Simulation summary

TiTa5NiPt (Pmm2, No. 25) | r2SCAN+rVV10 | mean density of states in a window of roughly ±0.2 eV centred on EF 0.629 states/eV per atom
LuSnO (P4/nmm, No. 129), on the lattice of GdSnO | r2SCAN | mean density of states in a window of roughly ±0.2 eV centred on EF 0.186 states/eV per atom
Pt4GeTe5 (R-3m, No. 166), -1.2% biaxial strain in the (11-20) plane | PBEsol | mean density of states in a window of roughly ±0.2 eV centred on EF 0.469 states/eV per atom | E_strained − E_unstrained 3.273 meV per atom | average in-plane stress (σxx + σyy)/2 (tensile > 0) -2.031 GPa
Ir3RuCu2 (P4mm) | r2SCAN | mean density of states in a window of roughly ±0.2 eV centred on EF 0.794 states/eV per atom
AlB2-type TaB2 (P6/mmm, No. 191), -0.5% uniaxial strain along [0001] | HSE06 | mean density of states in a window of roughly ±0.2 eV centred on EF 0.274 states/eV per atom | average Fermi velocity 10.56 10⁵ m/s
UCoSb (F-43m, No. 216) | LDA (remark: doubtful: the cell isn't fully relaxed) | mean density of states in a window of roughly ±0.2 eV centred on EF 2.108 states/eV per atom | average Fermi velocity 0.805 10⁵ m/s | degree of spin polarisation around EF 63.74 % | largest local spin magnetic moment μ_spin 1.746 μB
GaBi (Pm-3m, No. 221) | SCAN | mean density of states in a window of roughly ±0.2 eV centred on EF 0.515 states/eV per atom | average Fermi velocity 12.64 10⁵ m/s
Fe4Ir2GaSn (P-4m2) | HSE06 | mean density of states in a window of roughly ±0.2 eV centred on EF 0.249 states/eV per atom | degree of spin polarisation around EF 25.27 % | largest local spin magnetic moment μ_spin 3.473 μB
HfRh5 (Cmmm), on the lattice of TiRh5 | PBEsol | mean density of states in a window of roughly ±0.2 eV centred on EF 1.047 states/eV per atom
Sr2WTiO6 (C2/m, No. 12), -2.4% uniaxial strain along [100] | r2SCAN-L | mean density of states in a window of roughly ±0.2 eV centred on EF 0.287 states/eV per atom
WNi8 (I4/mmm, No. 139), +2.4% uniaxial strain along [100] | optB88-vdW | mean density of states in a window of roughly ±0.2 eV centred on EF 1.179 states/eV per atom
MnBiO3 (Pm-3m, No. 221) | WC | mean density of states in a window of roughly ±0.2 eV centred on EF 0.280 states/eV per atom | degree of spin polarisation around EF -19.07 % | largest local spin magnetic moment μ_spin 3.047 μB [expt.: MnBiO3 (monoclinic perovskite, C2): ordered moment 3.2 μB (for Mn, 20 K, neutron powder diffraction)]
TiMo2TaSi4 (Pmm2, No. 25), +2.4% biaxial strain in the (100) plane | AM05 | mean density of states in a window of roughly ±0.2 eV centred on EF 0.481 states/eV per atom
RuNi2Si2 (I4/mmm) | rSCAN | mean density of states in a window of roughly ±0.2 eV centred on EF 0.416 states/eV per atom
SrMgAg2Au3 (C2, No. 5) | r2SCAN | mean density of states in a window of roughly ±0.2 eV centred on EF 0.313 states/eV per atom | modulus of rigidity (Hill average) 25.68 GPa | Hill-averaged Young's modulus 69.74 GPa | νH 0.358 | polycrystalline longitudinal sound velocity 3.293 km/s | polycrystalline shear wave velocity 1.548 km/s
Rh2TiGe (Fm-3m, No. 225) | LDA | mean density of states in a window of roughly ±0.2 eV centred on EF 1.372 states/eV per atom | average Fermi velocity 1.728 10⁵ m/s
In2GaPBi2 (I-4m2, No. 119) | LDA | mean density of states in a window of roughly ±0.2 eV centred on EF 0.097 states/eV per atom | modulus of rigidity (Hill average) 22.73 GPa | Hill-averaged Young's modulus 59.21 GPa | C11 83.23 GPa | C12 28.06 GPa | C13 38.77 GPa
WNi3 (P63/mmc), +2.4% biaxial strain in the (11-20) plane | PBEsol | mean density of states in a window of roughly ±0.2 eV centred on EF 0.914 states/eV per atom | E_strained − E_unstrained 17.88 meV per atom | average in-plane stress (σxx + σyy)/2 (tensile > 0) 10.47 GPa
V6CrFe (Cmmm, No. 65), at 5 GPa | r2SCAN | mean density of states in a window of roughly ±0.2 eV centred on EF 1.101 states/eV per atom
WTiSi2 (Pmn21), -2.4% biaxial strain in the (010) plane | LDA | mean density of states in a window of roughly ±0.2 eV centred on EF 0.601 states/eV per atom | E_strained − E_unstrained 17.79 meV per atom | average in-plane stress (σxx + σyy)/2 (tensile > 0) -8.499 GPa
Pb2SiC (R3m, No. 160) | OFR2 | mean density of states in a window of roughly ±0.2 eV centred on EF 0.318 states/eV per atom
Mn2Co2Pd2GaAl (P-4m2, No. 115) | AM05 | mean density of states in a window of roughly ±0.2 eV centred on EF 0.413 states/eV per atom | degree of spin polarisation around EF 5.48 % | largest local spin magnetic moment μ_spin 3.472 μB
NiRuF6 (P312, No. 149) | optPBE-vdW | mean density of states in a window of roughly ±0.2 eV centred on EF 0.617 states/eV per atom | degree of spin polarisation around EF -99.94 % | largest local spin magnetic moment μ_spin 1.678 μB
CaNb2In4 (I4/mmm) | r2SCAN | mean density of states in a window of roughly ±0.2 eV centred on EF 0.550 states/eV per atom | modulus of rigidity (Hill average) 52.42 GPa | Hill-averaged Young's modulus 132.2 GPa | C11 135.9 GPa | C12 83.68 GPa | C13 54.23 GPa